Crystal & Space group & Case & Functional & Remark & Result \\
\hline
In(NO3)3 & Cc & neutral O vacancy, site 4a at 0.52 0.47 0.71, O-rich & r2SCAN & - & unrelaxed formation energy 1.65 eV; change of net moment 0.0 μB \\
platinum dioxide & P6_3mc & H interstitial defect & r2SCAN+rVV10 with HSE06 band edges & - & transition level above valence band (+1/0) 2.09 eV; transition level below conduction band (+1/0) 0.96 eV \\
NaInSnS4 & I-4 & interstitial H & r2SCAN+rVV10 with HSE06 band edges & - & unpaired electrons (charge +1) 0.00; unpaired electrons (charge 0) 1; unpaired electrons (charge -1) 0.00 \\
BiCoSeO6 & P-31c & (0001) surface plane, a half layer of Bi termination above 3 O, from the bulk band edges & HSE06 & - & electron affinity 2.58 eV \\
zinc beryllium selenide Zn3BeSe4 & P-43m & Li-for-Be substitution, at the allowed chemical potentials that minimize its formation energy & r2SCAN with HSE06 band edges & further charges may be stable & formation energy with Fermi level in mid gap -0.34 eV \\
cubic Zn2Ti3O8 & - & Ti on the Zn site & r2SCAN with HSE06 band edges & further charges may be stable & transition level above valence band (+2/+1) 3.92 eV; transition level below conduction band (+2/+1) 0.50 eV \\
Ca2V2O7 & C2/m & La on Ca's site & HSE06 & further charges may be stable & transition level above valence band (+1/0) 3.70 eV; transition level below conduction band (+1/0) 1.08 eV \\
Cu2Ga2TeS3 & C2 & Te on S's site, site 4c at 0.25 0.28 0.75, in the growth that favours it most & r2SCAN with HSE06 band edges & - & formation energy with Fermi level in mid gap 0.17 eV \\
Cd2TeSe & P-4m2 & (001) surface plane, a half layer of Cd termination above Te, from the bulk band edges & r2SCAN+rVV10 & - & ionization energy 5.36 eV \\
Ba-Ag-Zn compound Ba6Ag2Zn & Fmmm & - & r2SCAN+rVV10 & - & layer thickness between outermost nuclei 3.85 Å; layer spacing in the crystal 7.57 Å; shortest contact between layers 4.74 Å \\
strontium iridium oxide Sr4Ir6O19 & I23 & (100) surface plane, 2 O termination above IrO2 & r2SCAN & - & surface energy 1.03 J/m2 \\
silicon & - & complex of substitutional Se and substitutional Zn & HSE06 & shallow levels aren't counted & highest stable charge 1 e; lowest stable charge 0 e \\
MgB2C2 & Cmce & C vacancy, site 8f at 0 0.08 0.77 & r2SCAN with HSE06 band edges & further charges may be stable & emission width at 300 K (electron capture at charge +2) 0.29 eV \\
B2 ScCd & Pm-3m & (111) surface, ending in Cd over Sc & r2SCAN & - & work function 3.82 eV \\
iridium zinc boride Ir2ZnB2 & I4/mmm & (101) surface plane, a half layer of Zn termination above B & r2SCAN & - & outer atoms move out from slab middle (Zn) -0.05 Å \\
copper gallium oxide Cu6GaO8 & Fm-3m & (100) surface plane, a half layer of Cu2Ga termination above 2 O & r2SCAN & - & surface energy 1.40 J/m2 \\
lutetium bismuth oxide LuBiO4 & C2/c & (010) surface plane, 2 O termination above Lu & r2SCAN & - & surface energy 1.01 J/m2 \\
Ba-Mg compound Ba2Mg17 & R-3m & (10-11) surface plane, BaMg2 termination above 2 Mg & r2SCAN & - & work function 3.08 eV \\
cotunnite-type calcium hydride & - & Cu interstitial defect, at the allowed chemical potentials that minimize its formation energy & r2SCAN with HSE06 band edges & - & formation energy with Fermi level in mid gap 1.26 eV \\
ZrNb3(PO4)6 & R3 & (10-14) surface plane, ZrNbO4 termination above O, from the bulk band edges & HSE06 & - & electron affinity 4.28 eV \\
Heusler Ni2MnIn & - & (110) surface plane, Ni2MnIn termination above Ni2MnIn & r2SCAN & - & outer atoms move out from slab middle (Ni) -0.17 Å; outer atoms move out from slab middle (Mn) -0.01 Å; outer atoms move out from slab middle (In) 0.30 Å \\
cadmium zinc telluride Cd4ZnTe5 & R3m & self-trapped electron & r2SCAN+rVV10 & no self-trapped carrier was found & trapping energy 0.00 eV \\
Mg5In3 & Fmmm & (111) surface, ending in half a plane of In over Mg, In and Mg & r2SCAN & - & surface energy 0.69 J/m2 \\
YAM & P2_1/c & vacant O site, 4e position (0.32, 0.72, 0.38), grown under conditions most conducive to this defect & r2SCAN with HSE06 band edges & further charges may be stable & formation energy with Fermi level in mid gap -1.05 eV \\
Gd2SiO5 & P21/c & (10-1) surface, ending in O over 2 O, from the bulk band edges & HSE06 & - & ionization energy 7.52 eV \\
germanium & - & complex of substitutional Bi and substitutional Bi & HSE06 & - & transition level above valence band (+2/0) 0.46 eV; transition level below conduction band (+2/0) 0.29 eV \\
gadolinium vanadium oxide Gd2V2O7 & Fd-3m & (111) surface plane, 3 O termination above GdV3 and, on the other side, 3 O termination above O & r2SCAN & - & mean surface energy 0.83 J/m²; mean tensile surface stress averaged over directions 2.0 N/m \\
Hf0.625Ti0.375O2 & P2_1/c & random alloy & HSE06 & - & theoretical band gap with spin-orbit coupling 4.28 eV \\
Cr1.5Ta1.5B4 & Immm & random alloy & r2SCAN & - & mean nearest neighbour distances (Cr–B) 2.34 Å; mean nearest neighbour distances (Ta–B) 2.38 Å \\
calcium stannate & Pnma & interstitial O & r2SCAN with HSE06 band edges & - & transition level above valence band (+2/+1) 0.75 eV; transition level below conduction band (+2/+1) 3.44 eV; transition level above valence band (+1/0) 1.19 eV; transition level below conduction band (+1/0) 3.00 eV; transition level above valence band (0/-2) 3.34 eV; transition level below conduction band (0/-2) 0.85 eV \\
ZrSnS3 & Pnma & In on Sn's site & r2SCAN+rVV10 with HSE06 band edges & - & transition level above valence band (+1/0) 0.60 eV; transition level below conduction band (+1/0) 0.92 eV; transition level above valence band (0/-1) 0.75 eV; transition level below conduction band (0/-1) 0.78 eV \\
strontium palladium oxide Sr4PdO6 & R-3c & (01-12) surface plane, a half layer of Sr termination above O, from the bulk band edges & HSE06 & - & electron affinity -0.35 eV \\